Simulation summary

crystal & symmetry & theory & result \\
\hline
KAsSeO$_6$ & P312 & SevenNet-0 (machine-learned potential) & lowest optical phonon at the zone centre (negative if imaginary) 105.7 cm⁻¹ \\
ScNb2B6 & P6/mmm & r2SCAN & lattice constant a 5.372 Å; lattice constant c 3.369 Å; density 5.830 g/cm³; mean distance to the nearest neighbour 2.011 Å; shortest distance between two atoms 1.787 Å \\